{"formula": "molybdenum (Mo)", "sg": "Im3̄m", "case": "unsupported (110) film with a thickness of 0.45 nm, made, at 300 K, for charge transport in the [001] direction in a slab of 2 atomic planes", "xc": "RPBE on rescaled r²SCAN geometries", "remark": "not checked against measurements", "ballistic conductance per width [G₀/nm]": 10.9, "ballistic conductance per cross-sectional area [×10¹⁵ S/m²]": 1.88, "ratio to the bulk's ballistic conductance per area": 1.51, "ratio to the bulk's conductivity (at the same constant relaxation time)": 1.20}
{"formula": "ordered Hf₀.₅Zr₀.₅O₂", "sg": "Pc", "case": "Zr vacancy, spin state with total moment 0 μB for defect charge -2 and 1 μB for defect charge -3, metastable form of the defect at charge -3", "xc": "hybrid DFT (HSE06)", "remark": "one charge is never the lowest (negative U)", "transition level above valence band (-2/-3) [eV]": 2.18, "transition level below conduction band (-2/-3) [eV]": 3.44}
{"formula": "a free-standing (100) film of 6 cation layers cut from rutile (P42/mnm) TiO2", "case": "2×2 cell, with 1 H2O taken up on each face per 54 Å² cell", "xc": "r²SCAN+rVV10", "remark": "not checked against measurements", "polar displacement of the cations relative to the anions in the film's middle (in-plane magnitude) [Å]": 0.083, "polar displacement of the cations relative to the anions in the film's middle (out-of-plane magnitude) [Å]": 0.000}
{"formula": "gas-phase dissociation CuF(dmap)⁻ → CuF⁻ + dmap", "case": "dmap: 1-dimethylamino-2-propoxo", "xc": "ωB97M-V//ωB97X-D3(BJ)", "remark": "not checked against measurements", "dissociation energy at 0 K [eV]": 4.02}